Within r2SCAN+rVV10, Sn2Ge2STe3 (Pm) is found to have an energy of formation of -0.20 eV/atom.

Within GFN1-xTB (tight binding), ordered Ga₀.₈Al₀.₂P₀.₆As₀.₄ (R3m) (-3% isotropic strain within the (101̄0) plane) is found to have a volume of 21.8 Å³/atom.

Within LDA, scheelite ScVO₄ is found to have an energy of formation of -3.20 eV/atom.

Li₅PS (P4/mmm) (ε = +1.6% along [001], all other strain components zero) was studied in PBEsol, where its lowest optical phonon at the zone centre (negative if imaginary) equals 166.2 cm⁻¹, its mean electronic relative permittivity equals 5.817, its long-wavelength refractive index (mean over directions) equals 2.412 and its birefringence (extraordinary less ordinary index) equals -0.003.